First-principles data

SOGGA predicts that Ni13Pd3 [P-6m2, #187] (under 2.5 GPa) has a DOS within ~0.4 eV of EF of 1.571 states/eV per atom, a spin polarisation near the Fermi level of -62.91 % and a max. atomic spin moment ms of 0.690 μB.
rev-vdW-DF2 predicts that ordered TiPtS1.5Se2.5 [Pm, #6] has a DOS within ~0.4 eV of EF of 0.301 states/eV per atom.
LDA predicts that IrUGe2 [Immm, #71] has a DOS within ~0.4 eV of EF of 1.714 states/eV per atom, a spin polarisation near the Fermi level of 66.71 % and a max. atomic spin moment ms of 1.796 μB.
r2SCAN predicts that GaW3C2 [P6_3/mmc, #194] (biaxially strained by -1.6% in the (0001) plane) has a DOS within ~0.4 eV of EF of 0.605 states/eV per atom, an E_strain of 8.856 meV/atom and an average in-plane stress (σxx + σyy)/2 (tensile > 0) of -6.813 GPa.